Computed values

| Compound | Symmetry | Case | Theory | Remark | Result |
|---|---|---|---|---|---|
| SrPd2P4 | I4/mmm | (100) surface, 10.3 Å film | PBEsol | - | surface energy γ 0.68 J/m² |
| Co2Pt6Ni | Fmmm | - | r2SCAN | - | E_f -0.15 eV atom⁻¹ |
| InSbSe3 | No. 62 | (1 0 0) face, 10.1 Å thick film | LDA | - | ionisation energy 5.58 eV |
| YAuSi | P-62m | (10-10) surface, 18.0 Å film | HSE12 | doubtful: it includes the strain energy of another functional's geometry | surface energy γ 1.65 J/m² |
| SnAuHf4N2 | No. 187 | (11-20) face, 8.1 Å thick film | r2SCAN | - | mean density of states in a window of roughly ±0.2 eV centred on EF 0.451 states/eV per atom |
| AgPdV | No. 15 | - | r2SCAN | - | mean density of states in a window of roughly ±0.4 eV centred on EF 0.781 states/eV per atom |
| CdRb2F4 | No. 139 | - | HSE06 | - | computed direct gap Eg,dir 6.922 eV |
| Zr3Te2 | No. 139 | substitutional Br impurity at the Te site (Br_{Te}), substitution level 1/10 | LDA | doubtful: it includes the strain energy of another functional's geometry | ΔE_sub -0.37 eV |
| chalcopyrite CuBSe2 | - | - | PET-MAD-S 1.6 (machine-learned potential) | - | E_f -0.21 eV atom⁻¹ |
| BiSO3F | No. 11 | (0 1 0) face, 14.2 Å thick film | LDA | - | computed Eg 2.69 eV |
| MgMnBi2S4Cl2 | C2/m | (010) surface, 7.7 Å film | r2SCAN+rVV10 | not the ground state | ionisation energy 5.68 eV |
| Ga4Ge2SeS | No. 82 | - | r2SCAN | - | polycrystalline shear wave velocity 2.762 km/s; θD from the mean sound velocity 321.4 K |